DFT results

* MeSH adsorbed on bare NiSi(010), in the setting Pnma, whose b is the shortest axis, molecularly adsorbed at 0.89 per nm²: vdW-DF2 (remark: the thin slab distorts; the surface is metastable, as it has a lower form; at best metastable, as a reacted form is lower in r2SCAN+rVV10) length of the shortest adsorbate-to-surface S-Ni bond 2.46 angstrom
* atomic S/NiAl(110), clean surface, θ = 1.08 nm⁻²: vdW-DF2 length of the shortest adsorbate-to-surface S-Ni bond 2.35 angstrom